At the RPBE ΔSCF on r2SCAN+rVV10 geometries level, a C atom (bonded to 3 H and C; one of 2 alike) of intact adsorbed HNEt2 on bare CoSi2(111), ending in a Si-Co-Si trilayer (coverage 0.91 per nm²) (remark: its lab check passed, but had no case like this; the hole is probably overscreened in this small cell) shows a C 1s binding energy (referenced to the Fermi level, calibrated to one measured line) of 285.39 eV.